Task: estimate the LAK result for Al3Be7Mg7P31Si16 [P1, #1].
Answer: cell volume per atom 19.2 Å3/atom

Q: What does DFT-r2SCAN give for Sr3LaAlNb4SiO14 [P21]?
A: The cell volume per atom is 13.4 Å3/atom.

Task: estimate the r2SCAN+rVV10 result for Ca3MgRu2Si2 [P4/nmm, #129].
Answer: cell volume per atom 23.4 Å3/atom

Q: What does r2SCAN+rVV10 give for Ca2SSe [R-3m, #166]?
A: The cell volume per atom is 24.2 Å3/atom.

Q: What does DFT-r2SCAN give for HfMgN3Sc [P3112, #151]?
A: The cell volume per atom is 11.2 Å3/atom.

Task: estimate the r2SCAN+rVV10 result for Hg2Pd6Ta3 [Pmmn, #59].
Answer: cell volume per atom 16.6 Å3/atom

Task: estimate the r2SCAN+rVV10 result for Bi23MoSe30S6 [Cm].
Answer: cell volume per atom 29.2 Å3/atom

Q: What does DFT-r2SCAN give for AgCu4Er [F-43m, #216]?
A: The cell volume per atom is 14.5 Å3/atom.

Task: estimate the DFT-r2SCAN result for AuCa2Ni [Pmma, #51].
Answer: cell volume per atom 23.8 Å3/atom

Task: estimate the DFT-r2SCAN result for B14CsF56LiMg6 [P-3, #147].
Answer: cell volume per atom 15.5 Å3/atom

Task: estimate the DFT-r2SCAN result for AsBiMgO6Zn [P21/m, #11].
Answer: cell volume per atom 13.0 Å3/atom

Q: What does DFT-HSE06 give for Sr4W3O13 [P-1]?
A: The cell volume per atom is 15.7 Å3/atom.

Q: What does DFT-r2SCAN give for Hf3Os2Bi [P4/mmm]?
A: The cell volume per atom is 19.8 Å3/atom.

Q: What does r2SCAN+rVV10 give for NSb3Th [P21/m, #11]?
A: The cell volume per atom is 25.9 Å3/atom.

Q: What does DFT-r2SCAN give for Ag2HfPt3 [P4mm, #99]?
A: The cell volume per atom is 16.5 Å3/atom.

Q: What does DFT-r2SCAN give for C2Cr2Mo [Pnma, #62]?
A: The cell volume per atom is 9.6 Å3/atom.